{"formula": "monoclinic (P21/c) HfO2 with Ca on 3.12% of the cation sites and Mo on 3.12% of the cation sites", "case": "stress-free, one quasi-random Hf30CaMoO64 cell", "xc": "r2SCAN+rVV10", "mean Born effective charge on Ca atoms [e]": 2.55, "mean Born effective charge on Hf atoms [e]": 5.16, "mean Born effective charge on Mo atoms [e]": 6.33, "mean Born effective charge on O atoms [e]": -2.56}